First-principles data

* TiPd8Zn2 (No. 12): r2SCAN Ti-3d N(EF) per eV per Ti atom 1.39, Pd-4d N(EF) per eV per Pd atom 0.34, Zn-3d N(EF) per eV per Zn atom 0.011
* Y2ZnGa3 (No. 44): r2SCAN Y-4d N(EF) per eV per Y atom 0.93, Zn-3d N(EF) per eV per Zn atom 0.017, Ga-4s N(EF) per eV per Ga atom 0.014, Ga-4p N(EF) per eV per Ga atom 0.26
* Ta6FeAl (No. 200): r2SCAN Ta-5d N(EF) per eV per Ta atom 0.73, Fe-3d N(EF) per eV per Fe atom 0.44, Al-3p N(EF) per eV per Al atom 0.19
* LaCoRuGe2 (No. 119): r2SCAN La-5d N(EF) per eV per La atom 0.80, La-4f N(EF) per eV per La atom 0.081, Co-3d N(EF) per eV per Co atom 0.66, Ru-4d N(EF) per eV per Ru atom 0.53, Ge-4s N(EF) per eV per Ge atom 0.031, Ge-4p N(EF) per eV per Ge atom 0.24
* tau-boride Ta2Co21B6: r2SCAN Ta-5d N(EF) per eV per Ta atom 0.36, Co-3d N(EF) per eV per Co atom 0.81, B-2p N(EF) per eV per B atom 0.17
* Hf4ON (I41md): r2SCAN Hf-5d N(EF) per eV per Hf atom 0.46, O-2p N(EF) per eV per O atom 0.095, N-2p N(EF) per eV per N atom 0.12
* Sc4Mg5Co2 (No. 10): r2SCAN Sc-3d N(EF) per eV per Sc atom 0.98, Co-3d N(EF) per eV per Co atom 0.46
* Zr2AgAl (No. 47): r2SCAN Zr-4d N(EF) per eV per Zr atom 1.22, Ag-4d N(EF) per eV per Ag atom 0.10, Al-3p N(EF) per eV per Al atom 0.29
* AgGa5Al4 (C2/m): r2SCAN Ag-4d N(EF) per eV per Ag atom 0.067, Ga-4s N(EF) per eV per Ga atom 0.091, Ga-4p N(EF) per eV per Ga atom 0.27, Al-3p N(EF) per eV per Al atom 0.20
* Y3Mg3RhCu2 (No. 189): r2SCAN Y-4d N(EF) per eV per Y atom 1.55, Rh-4d N(EF) per eV per Rh atom 0.45, Cu-3d N(EF) per eV per Cu atom 0.092
* Nb6RuIn (No. 200): r2SCAN Nb-4d N(EF) per eV per Nb atom 0.78, Ru-4d N(EF) per eV per Ru atom 0.32, In-5s N(EF) per eV per In atom 0.027, In-5p N(EF) per eV per In atom 0.12
* Y2IrSn2 (No. 12): r2SCAN Y-4d N(EF) per eV per Y atom 0.54, Ir-5d N(EF) per eV per Ir atom 0.35, Sn-5s N(EF) per eV per Sn atom 0.020, Sn-5p N(EF) per eV per Sn atom 0.25
* La12ZrIn3 (No. 123): r2SCAN La-5d N(EF) per eV per La atom 1.10, La-4f N(EF) per eV per La atom 0.12, Zr-4d N(EF) per eV per Zr atom 1.57, In-5s N(EF) per eV per In atom 0.016, In-5p N(EF) per eV per In atom 0.52
* Cu4AgAu5 (No. 123): r2SCAN Cu-3d N(EF) per eV per Cu atom 0.10, Ag-4d N(EF) per eV per Ag atom 0.041, Au-5d N(EF) per eV per Au atom 0.091
* MgPd6As (No. 123): r2SCAN Pd-4d N(EF) per eV per Pd atom 0.72, As-4s N(EF) per eV per As atom 0.007, As-4p N(EF) per eV per As atom 0.26
* Zr3Au2Zn4 (C2/m): r2SCAN Zr-4d N(EF) per eV per Zr atom 1.01, Au-5d N(EF) per eV per Au atom 0.089, Zn-3d N(EF) per eV per Zn atom 0.014
* Ag7Zn3Ga2 (No. 69): r2SCAN Ag-4d N(EF) per eV per Ag atom 0.049, Zn-3d N(EF) per eV per Zn atom 0.006, Ga-4s N(EF) per eV per Ga atom 0.11, Ga-4p N(EF) per eV per Ga atom 0.49
* Ag5Zn7 (No. 12): r2SCAN Ag-4d N(EF) per eV per Ag atom 0.040, Zn-3d N(EF) per eV per Zn atom 0.005
* AgFe2I6Cl2 (No. 147): r²SCAN+U+rVV10 Ag-4d N(EF) per eV per Ag atom 0.59, Fe-3d N(EF) per eV per Fe atom 0.035, I-5p N(EF) per eV per I atom 0.58, Cl-3p N(EF) per eV per Cl atom 0.096
* Mn3Pt7 (No. 12): r2SCAN Mn-3d N(EF) per eV per Mn atom 0.23, Pt-5d N(EF) per eV per Pt atom 0.71
* Hf2TaNb5 (No. 139): r2SCAN Hf-5d N(EF) per eV per Hf atom 1.22, Ta-5d N(EF) per eV per Ta atom 1.00, Nb-4d N(EF) per eV per Nb atom 1.26
* LiTl3U2Se6 (No. 12): r²SCAN+rVV10 Tl-6s N(EF) per eV per Tl atom 0.002, Tl-6p N(EF) per eV per Tl atom 0.012, U-6d N(EF) per eV per U atom 0.062, U-5f N(EF) per eV per U atom 0.91, Se-4p N(EF) per eV per Se atom 0.039
* Ta4Nb5In (No. 123): r2SCAN Ta-5d N(EF) per eV per Ta atom 0.87, Nb-4d N(EF) per eV per Nb atom 0.94, In-5s N(EF) per eV per In atom 0.018, In-5p N(EF) per eV per In atom 0.27
* Ba2Au5Al5 (Amm2): r2SCAN Ba-5d N(EF) per eV per Ba atom 0.54, Au-5d N(EF) per eV per Au atom 0.056, Al-3p N(EF) per eV per Al atom 0.27
* Cu2HgGeTe2Se2 (No. 42): r²SCAN+rVV10 Se-4p N(EF) per eV per Se atom 0.027
* Ba7In2P2 (No. 65): r2SCAN Ba-5d N(EF) per eV per Ba atom 0.49, In-5s N(EF) per eV per In atom 0.015, In-5p N(EF) per eV per In atom 0.61, P-3p N(EF) per eV per P atom 0.089
* Mg14CrCu (No. 187): r2SCAN Cr-3d N(EF) per eV per Cr atom 0.32, Cu-3d N(EF) per eV per Cu atom 0.051
* SrPdAuAl2 (P4/nmm): r2SCAN Sr-4d N(EF) per eV per Sr atom 0.63, Pd-4d N(EF) per eV per Pd atom 0.20, Au-5d N(EF) per eV per Au atom 0.094, Al-3p N(EF) per eV per Al atom 0.65
* Ta6Fe5Ru (No. 65): r2SCAN Ta-5d N(EF) per eV per Ta atom 0.62, Fe-3d N(EF) per eV per Fe atom 0.50, Ru-4d N(EF) per eV per Ru atom 0.27
* Cu2Au8Ga (No. 12): r2SCAN Cu-3d N(EF) per eV per Cu atom 0.11, Au-5d N(EF) per eV per Au atom 0.079, Ga-4s N(EF) per eV per Ga atom 0.15, Ga-4p N(EF) per eV per Ga atom 0.39
* CsTcBr6 (No. 12): r²SCAN+rVV10 Tc-4d N(EF) per eV per Tc atom 0.79, Br-4p N(EF) per eV per Br atom 0.58
* Pd3AgZn4 (No. 47): r2SCAN Pd-4d N(EF) per eV per Pd atom 0.18, Ag-4d N(EF) per eV per Ag atom 0.043, Zn-3d N(EF) per eV per Zn atom 0.007